Benchmark for Ruddlesden-Popper K3Ni2F7

### Lattice constant c
| source | value | notes |
|---|---|---|
| PBE+U | 21.32 Å | calculated |
| experiment | 21.073 Å | Sr3Ti2O7 type |

### Lattice constant a
| source | value | notes |
|---|---|---|
| PBE+U | 4.065 Å | calculated |
| experiment | 4.015 Å | Sr3Ti2O7 type |